Simulation summary

* Co2HfSi2 in I4/mmm, #139, pressure: 6 GPa: PET-OMAD-S (machine-learned potential) bulk modulus 218 GPa
* ordered Sc0.6Ga0.4N in C2/m, #12: GGA-PBEsol (remark: without LO-TO splitting) highest zone-center phonon frequency 632 cm-1
* MoFe2Rh in I4/mmm, #139: vdW-DF-cx+SOC net magnetic moment 0.17 μB/atom
* ordered MgTe0.25Se0.75 in Pm-3m, #221: HSE calculated band gap 1.99 eV
* La2AsS in P4/mmm, #123: LDA formation energy -1.96 eV/atom
* LuCuSi in P6_3/mmc, #194: PET-OMAD-S (machine-learned potential) lowest optical phonon at the zone centre (negative if imaginary) -73.75 cm⁻¹
* ZrTiSi in I4/mmm, #139, under biaxial strain of +1.2% in the (001) plane: v2-sregTM density of states within about 0.2 eV of the Fermi level 1.019 states/eV per atom
* Bi2S2Te in C2/m: SevenNet-l3i5+D3(BJ) (machine-learned potential) highest zone-centre vibration of the computed cell 241.2 cm⁻¹
* Ca5Mg in P-6m2, #187: MS1 density of states within about 0.2 eV of the Fermi level 1.105 states/eV per atom
* ordered ZrSe1.75S0.25 in Cm, #8: rVV10 formation energy -1.35 eV/atom
* cadmium metastannate (CdSnO3) in P2_1/m, #11: r2SCAN+D3(BJ) (remark: doubtful) hole mass (harmonic mean over directions) 1.027 m_e
* Sn3S5Se in P3m1, #156, lattice parameters set to V3S5Se values: rVV10 density of states within about 0.2 eV of the Fermi level 0.386 states/eV per atom